Ba3MoO6 (barium molybdenum oxide) (R-3, no. 148) / HSE / calculated bandgap: 3.8 eV